DFT results

Si2Sb2TeSe5 (space group P1) by r²SCAN+D3(BJ) → distance from antimony to the furthest atom in its first coordination sphere 3.050 Å